Simulation summary

[DFT-r2SCAN] Mn4Ir3Al(1 0 4) surface (P4/mmm): surface energy = 2.1 J/m²
[r2SCAN+rVV10] KBiRe2O6(2 1 1) surface (Pmn2_1) (remark: may be polar): surface energy = 1.1 J/m²
[DFT-r2SCAN] Co3MnO8(1 0 0) surface (Cmmm): surface energy = 1.1 J/m²
[DFT-r2SCAN] Al3VO7(10-11) surface (R3m) (remark: may be polar): surface energy = 1.5 J/m²
[DFT-r2SCAN] NbV3Mn6(1 0 0) surface (P4/mmm): surface energy = 2.0 J/m²
[DFT-r2SCAN] NaBaHgSb(1 0 0) surface (P4/nmm): surface energy = 0.4 J/m²
[DFT-r2SCAN] ferroelectric orthorhombic HfO2(1 0 0) surface: surface energy = 1.7 J/m²
[DFT-r2SCAN] V12Cu3Ga4AlN4(0 1 1) surface (P1): surface energy = 2.5 J/m²
[DFT-r2SCAN] Ca2MnRuO6(1 0 0) surface (P2_1/c): surface energy = 1.3 J/m²
[DFT-r2SCAN] wurtzite HgSe(21-30) surface: surface energy = 0.2 J/m²
[DFT-r2SCAN] Mg4V7Tc5O24 (R3), (0001) surface: surface energy = 1.4 J/m²
[r2SCAN+rVV10] Ba3Mn2As2Te2(1 0 1) surface (Pnma): surface energy = 0.6 J/m²
[DFT-r2SCAN] FeCo2Zn (Fm-3m), (210) surface: surface energy = 2.2 J/m²
[DFT-r2SCAN] NaPF6(1 1 0) surface (Fm-3m): surface energy = 0.2 J/m²
[DFT-r2SCAN] ZrTi2Mn3 (R3m), (20-25) surface: surface energy = 2.0 J/m²
[DFT-r2SCAN] TaNb4Ni4P4(3 2 1) surface (I4/m), no spin: surface energy = 2.2 J/m²